First-principles data

- BaSr2As2 (P-3m1, no. 164), As_{i} center, optimal growth conditions for forming the defect: r2SCAN+rVV10 with HSE06 band edges defect formation energy of the -3 charge state for E_F at the valence band edge 6.42 eV
- sinoite (Si2ON2), Mo_{Si} center, optimal growth conditions for forming the defect: r2SCAN with HSE06 band edges (remark: further charges may be stable) defect formation energy of the -4 charge state for E_F at the valence band edge 26.64 eV
- CaTe2O5 (P21/c, no. 14), Ni_{Te} center, Wyckoff site 4e at 0.35, 0.14, 0.49, growth conditions giving the lowest defect formation energy: r2SCAN with HSE06 band edges defect formation energy of the -4 charge state for E_F at the valence band edge 14.71 eV
- Bi2Ti2O7 (C2/m, no. 12), O_{i} center, optimal growth conditions for forming the defect: r2SCAN with HSE06 band edges (remark: further charges may be stable) defect formation energy of the 0 charge state for E_F at the valence band edge 1.84 eV, defect formation energy of the -1 charge state for E_F at the valence band edge 2.64 eV, defect formation energy of the -2 charge state for E_F at the valence band edge 3.45 eV
- Li2(OH)I (Pnma, no. 62), V_{H} center, optimal growth conditions for forming the defect: r2SCAN with HSE06 band edges defect formation energy of the +1 charge state for E_F at the valence band edge 0.73 eV, defect formation energy of the 0 charge state for E_F at the valence band edge 2.11 eV, defect formation energy of the -1 charge state for E_F at the valence band edge 4.43 eV
- Zr3GeO8 (I-42m, no. 121), Cl_{O} center, Wyckoff position 8i (0.21, 0.21, 0.41), at the chemical potential limit that most favours the defect: r2SCAN with HSE06 band edges (remark: further charges may be stable) defect formation energy of the +1 charge state for E_F at the valence band edge -0.93 eV, defect formation energy of the 0 charge state for E_F at the valence band edge 4.02 eV
- NaCl-type MgSe, Zn_{Mg} center, optimal growth conditions for forming the defect: r2SCAN with HSE06 band edges defect formation energy of the +1 charge state for E_F at the valence band edge 0.70 eV, defect formation energy of the 0 charge state for E_F at the valence band edge 0.77 eV, defect formation energy of the -1 charge state for E_F at the valence band edge 3.69 eV, defect formation energy of the -2 charge state for E_F at the valence band edge 7.00 eV
- YAgSe2 (P212121, no. 19), V_{Se} center, 4a site (0.23, 0.59, 0.73), most favorable growth conditions for the defect: r2SCAN with HSE06 band edges (remark: further charges may be stable) defect formation energy of the +2 charge state for E_F at the valence band edge 1.14 eV, defect formation energy of the 0 charge state for E_F at the valence band edge 2.54 eV
- wurtzite-stannite Cu2HgSiSe4, La_{Hg} center, optimal growth conditions for forming the defect: r2SCAN with HSE06 band edges defect formation energy of the +1 charge state for E_F at the valence band edge 0.76 eV, defect formation energy of the 0 charge state for E_F at the valence band edge 1.80 eV
- SrZr6O2F22 (P63mc, no. 186), H_{i} center, optimal growth conditions for forming the defect: r2SCAN with HSE06 band edges (remark: The perfect crystal gains by a distortion that a defect or a carrier set off in another calculation, so it is probably unstable at 0 K, and these numbers are for the undistorted form) defect formation energy of the +1 charge state for E_F at the valence band edge -3.69 eV, defect formation energy of the -1 charge state for E_F at the valence band edge 6.94 eV
- Ba2CaC6O6N6 (R-3, no. 148), La_{Ca} center, host decomposition products as atomic reservoirs: r2SCAN with HSE06 band edges (remark: further charges may be stable) defect formation energy of the +1 charge state for E_F at the valence band edge -2.56 eV, defect formation energy of the 0 charge state for E_F at the valence band edge 2.42 eV, defect formation energy of the -1 charge state for E_F at the valence band edge 7.33 eV, defect formation energy of the -2 charge state for E_F at the valence band edge 12.97 eV, defect formation energy of the -3 charge state for E_F at the valence band edge 18.70 eV
- AgCu2PS4 (Pmn21), Ag vacancy, in the growth that favours it most: r2SCAN with HSE06 band edges defect formation energy of the 0 charge state for E_F at the valence band edge 0.50 eV, defect formation energy of the -1 charge state for E_F at the valence band edge 0.61 eV
- AlGeP (P3m1, no. 156), C_{P} center, 1c site (2/3, 1/3, 0.41), most favorable growth conditions for the defect: r2SCAN with HSE06 band edges defect formation energy of the 0 charge state for E_F at the valence band edge 1.50 eV, defect formation energy of the -1 charge state for E_F at the valence band edge 1.53 eV
- grossite (CaAl4O7), La_{Ca} center, optimal growth conditions for forming the defect: r2SCAN with HSE06 band edges (remark: further charges may be stable) defect formation energy of the +1 charge state for E_F at the valence band edge -3.96 eV
- Rb3AuGe4 (Pmmn), interstitial H, in the growth that favours it most: r2SCAN with HSE06 band edges (remark: further charges may be stable) defect formation energy of the +1 charge state for E_F at the valence band edge 0.67 eV, defect formation energy of the -1 charge state for E_F at the valence band edge 2.31 eV
- hexagonal InGaO3 (P63/mmc), Sn on In's site, in the growth that favours it most: r2SCAN with HSE06 band edges defect formation energy of the +1 charge state for E_F at the valence band edge -3.11 eV, defect formation energy of the 0 charge state for E_F at the valence band edge 0.14 eV
- Ga7Se10 (R32, no. 155), F_{Se} center, 9d (0.59, 0, 0), at the defect's most favourable chemical potentials: r2SCAN+rVV10 with HSE06 band edges (remark: further charges may be stable) defect formation energy of the +1 charge state for E_F at the valence band edge 0.19 eV, defect formation energy of the 0 charge state for E_F at the valence band edge 1.60 eV, defect formation energy of the -1 charge state for E_F at the valence band edge 2.96 eV
- In2(CN2)3 (R-3c, no. 167), Sn_{In} center, host decomposition products as atomic reservoirs: r2SCAN with HSE06 band edges defect formation energy of the +1 charge state for E_F at the valence band edge -1.27 eV, defect formation energy of the -1 charge state for E_F at the valence band edge 4.03 eV
- Ba2ZnO3 (C2/c), Cr on Zn's site, in the growth that favours it most: r2SCAN with HSE06 band edges defect formation energy of the +4 charge state for E_F at the valence band edge -5.44 eV, defect formation energy of the +3 charge state for E_F at the valence band edge -5.23 eV, defect formation energy of the +2 charge state for E_F at the valence band edge -4.29 eV, defect formation energy of the +1 charge state for E_F at the valence band edge -1.68 eV, defect formation energy of the 0 charge state for E_F at the valence band edge 1.43 eV, defect formation energy of the -1 charge state for E_F at the valence band edge 5.12 eV
- BeZnGe2As4 (I-42m), Sm on Zn's site, in the growth that favours it most: r2SCAN with HSE06 band edges defect formation energy of the +1 charge state for E_F at the valence band edge 2.75 eV, defect formation energy of the 0 charge state for E_F at the valence band edge 3.20 eV
- Mg4TeSe3 (R3m, no. 160), Br_{Se} center, 3a site (0, 0, 0.55), most favorable growth conditions for the defect: r2SCAN+rVV10 with HSE06 band edges defect formation energy of the +1 charge state for E_F at the valence band edge -1.10 eV, defect formation energy of the 0 charge state for E_F at the valence band edge 1.29 eV, defect formation energy of the -1 charge state for E_F at the valence band edge 4.38 eV
- SrSiO3 (P-1, no. 2), P_{Si} center, Wyckoff position 2i (0.27, 0.77, 0.98), at the chemical potential limit that most favours the defect: r2SCAN with HSE06 band edges defect formation energy of the +1 charge state for E_F at the valence band edge -2.91 eV, defect formation energy of the -1 charge state for E_F at the valence band edge 6.67 eV
- Ba2CaTeO6 (Fm-3m, no. 225), V_{Te} center, optimal growth conditions for forming the defect: r2SCAN with HSE06 band edges (remark: further charges may be stable) defect formation energy of the +4 charge state for E_F at the valence band edge 1.55 eV, defect formation energy of the +3 charge state for E_F at the valence band edge 1.57 eV, defect formation energy of the +2 charge state for E_F at the valence band edge 2.77 eV, defect formation energy of the +1 charge state for E_F at the valence band edge 4.79 eV, defect formation energy of the 0 charge state for E_F at the valence band edge 6.76 eV, defect formation energy of the -1 charge state for E_F at the valence band edge 9.17 eV
- AsSF (P21/m, no. 11), F_{S} center, optimal growth conditions for forming the defect: r2SCAN+rVV10 with HSE06 band edges defect formation energy of the +1 charge state for E_F at the valence band edge 0.37 eV, defect formation energy of the 0 charge state for E_F at the valence band edge 1.20 eV, defect formation energy of the -1 charge state for E_F at the valence band edge 3.28 eV
- Na2Ge3P3 (C2/m, no. 12), S_{P} center, Wyckoff position 4i (0.25, 0, 0.8), at the chemical potential limit that most favours the defect: r2SCAN with HSE06 band edges (remark: further charges may be stable) defect formation energy of the +1 charge state for E_F at the valence band edge 0.24 eV
- Sr2TeF2 (I4/mmm), interstitial H, in the growth that favours it most: r2SCAN with HSE06 band edges defect formation energy of the +1 charge state for E_F at the valence band edge 0.95 eV, defect formation energy of the 0 charge state for E_F at the valence band edge 2.22 eV, defect formation energy of the -1 charge state for E_F at the valence band edge 3.80 eV
- MoSeS (P-6m2, no. 187), V_{S} center, optimal growth conditions for forming the defect: r2SCAN+rVV10 with HSE06 band edges defect formation energy of the 0 charge state for E_F at the valence band edge 1.90 eV, defect formation energy of the -1 charge state for E_F at the valence band edge 2.67 eV, defect formation energy of the -2 charge state for E_F at the valence band edge 4.06 eV
- AgBSe2 (I-42d, no. 122), V_{Ag} center, optimal growth conditions for forming the defect: r2SCAN with HSE06 band edges defect formation energy of the 0 charge state for E_F at the valence band edge 0.51 eV, defect formation energy of the -1 charge state for E_F at the valence band edge 0.56 eV
- In4As3P (Pmm2), As on P's site, in the growth that favours it most: r2SCAN+rVV10 with HSE06 band edges defect formation energy of the 0 charge state for E_F at the valence band edge 0.03 eV
- WMoS4 (P-6m2, no. 187), S_{Mo} center, optimal growth conditions for forming the defect: r2SCAN+rVV10 with HSE06 band edges (remark: further charges may be stable) defect formation energy of the 0 charge state for E_F at the valence band edge 3.45 eV, defect formation energy of the -1 charge state for E_F at the valence band edge 4.19 eV, defect formation energy of the -2 charge state for E_F at the valence band edge 5.62 eV
- MgHg3Te4 (P-43m, no. 215), Al_{Mg} center, optimal growth conditions for forming the defect: r2SCAN+rVV10 with HSE06 band edges defect formation energy of the +1 charge state for E_F at the valence band edge -0.59 eV, defect formation energy of the 0 charge state for E_F at the valence band edge 0.17 eV
- Zn2GeSiN4 (P21, no. 4), Co_{Zn} center, 2a site (0.08, 0, 0.37), in equilibrium with the host's decomposition products: r2SCAN with HSE06 band edges defect formation energy of the +3 charge state for E_F at the valence band edge 0.87 eV, defect formation energy of the +2 charge state for E_F at the valence band edge 0.66 eV, defect formation energy of the +1 charge state for E_F at the valence band edge 0.54 eV, defect formation energy of the 0 charge state for E_F at the valence band edge 1.71 eV, defect formation energy of the -1 charge state for E_F at the valence band edge 5.73 eV